DFT results

| crystal | symmetry | case | theory | remark | result |
|---|---|---|---|---|---|
| PdSi | Pnma | 0.2 at.% excess Pd | PBEsol + dilute-defect thermodynamics | the same calculation in r2SCAN missed its lab check on diffusion in compounds | Ea,eff(V_Pd, ∥b, 300 °C), formation + migration 3.34 eV; Ea,eff(V_Si, ∥b, 300 °C), formation + migration 1.07 eV; apparent b-axis diffusion activation energy at 300 °C, Pd antisite–vacancy complex mechanism, formation plus migration 0.97 eV; Q_eff for Pd interstitial-mediated diffusion, ∥ b, 300 °C (E_f + Em) 2.56 eV; Q_eff for Si interstitial-mediated diffusion, ∥ b, 300 °C (E_f + Em) 4.21 eV |
| Pd2Al3 | P-3m1 | 0.2 at.% excess Al | r²SCAN + dilute-defect thermodynamics | this method missed its lab check on diffusion in compounds; a lower path may exist | effective diffusion activation energy, Pd vacancy mechanism, c direction, 300 °C, including vacancy formation and migration 3.16 eV; Q_eff ∥ c (300 °C, Al antisite-vacancy pair, formation + migration) 3.16 eV; Q_eff ∥ c (300 °C, Pd antisite-vacancy pair, formation + migration) 6.16 eV; effective activation energy for divacancy-mediated diffusion along the c axis at 300 °C (formation + migration) 4.25 eV; effective activation energy of Pd interstitial diffusion along the c axis at 300 °C (formation + migration) 5.61 eV |